Computed values

The N_O–Si_La pair in hexagonal La2O3 (C1-symmetric defect at the 4-fold O site, q = +2) was studied in PBEsol at r²SCAN's lattice, where its interatomic distance d_Si–O from the defect Si, averaged over 3 adjacent O atoms equals 1.678 Å and its N-O bond distance at the defect site equals 1.506 Å.
The Si_Hf–Zr_Hf pair in polar orthorhombic HfO2 [Pca21] (q = -1, point group C1) was studied in RPBE at r²SCAN's lattice, where its interatomic distance d_Si–O from the defect Si, averaged over 3 adjacent O atoms equals 1.723 Å.
The C_O–Si_Ga pair in beta-Ga2O3 (q = -1, O (4-fold) and Ga (4-fold) sites, Cs symmetry) was studied in PBEsol at r²SCAN's lattice, where its interatomic distance d_Si–O from the defect Si, averaged over 3 adjacent O atoms equals 1.698 Å and its C-Si bond distance at the defect site equals 1.772 Å.
Within PBEsol at r²SCAN's lattice, the Ga_Al–Si_Al pair in alpha-Al2O3 [R-3c] (q = +1, point group C1) is found to have an interatomic distance d_Si–O from the defect Si, averaged over 3 adjacent O atoms of 1.767 Å.